| Compound | Symmetry | Functional | Second-order elastic constant C44 [GPa] | VRH Poisson's ratio | Isotropic aggregate V_P [km/s] | Isotropic aggregate V_S [km/s] | Debye characteristic temperature from elastic data [K] |
|---|---|---|---|---|---|---|---|
| trigonal ordered HgS0.5Se0.5 | P3m1 | SevenNet-l3i5 (machine-learned potential) | 10.90 | 0.375 | 2.895 | 1.294 | 141.5 |
| hexagonal Ga1 N3 Sr3 | P63/m | DFT-r2SCAN | 38.63 | 0.246 | 5.134 | 2.980 | 367.9 |
| orthorhombic ordered NiGe0.5Si0.5 | Pmm2 | MACE-MPA-0 (machine-learned potential) | 74.99 | 0.344 | 5.603 | 2.735 | 395.5 |